Computed values

Calculations on interstitial oxygen (O<sub>i</sub>) in fluorite CaF<sub>2</sub> with DFT-r2SCAN (remark: the guest may have taken a host atom's site) yield a closest oxygen–fluorine distance, charge state -1 of 2.14 Å and a closest oxygen–calcium distance, charge state -2 of 2.17 Å.